Simulation summary

[DFT-r2SCAN] Cu11P3 (Amm2): real permittivity ε′ at 633 nm = -1.6, imaginary part of the dielectric function at 633 nm = 21
[r2SCAN+rVV10] Ba3AlP3 (Pnma): shortest Al–P distance = 2.38 Å, shortest Ba–P distance = 3.12 Å
[DFT-r2SCAN] BaFe2Si2 (I4/mmm) (remark: With all its spins parallel, the crystal lies 70 meV per spin above this order in r2SCAN, which is far less than in the model. So its spins don't follow the model, and none of these values can be relied on): mean local plus induced spin moment per Fe atom = 1.97 Bohr magnetons
[DFT-r2SCAN] HfP2 (Pnma): bulk modulus K = 137 GPa
[r2SCAN+rVV10 shifted to the HSE06 gap] AsPSe3 (Ima2): calculated onset energy in excess of the band gap E_g = 0.30 eV, direct optical absorption onset E_onset at 10 μm⁻¹ = 2.65 eV, α_dir(589 nm) = 0.00 per μm, ideal PCE at 0.5 μm absorber thickness (direct transitions only) = 14.6 %
[r2SCAN+rVV10] LaCuSe2 (P2_1/c): m*_DOS (electrons) = 0.30 m_0, effective density of states in the conduction band at 300 K = 4.2e+18 per cm³, energy separation to the next conduction band = 1.22 eV, hole mass = 0.57 m_0, effective hole mass for density of states calculations = 1.3 m_0, effective density of states in the valence band at 300 K = 3.6e+19 per cm³
[r2SCAN+rVV10] LaYC (P3m1): average La Bader charge = 1.00 e, average Y Bader charge = 1.26 e, average C Bader charge = -2.26 e
[DFT-r2SCAN] NiIn2S4 (Imma): C44 = 48.8 GPa, C55 = 47.1 GPa, C66 = 18.5 GPa
[r2SCAN+rVV10] Ni2PTe2 (P6_3/mmc): imaginary part of the interband dielectric function at 3 eV = 11, imaginary part of the interband dielectric function at 5 eV = 6.9
[DFT-r2SCAN] Li10N3Cl (P-6m2): r2SCAN band gap without spin-orbit coupling = 1.94 eV
[DFT-r2SCAN] Sc6ON5 (C2/m): N(E_F) = 0.13 per eV per atom
[DFT-r2SCAN] V5Fe4Ru (P4/mmm): ρλ figure of merit along the worst transport axis = 10.8 ×10⁻¹⁶ Ω m², spin polarisation of the current = 8 %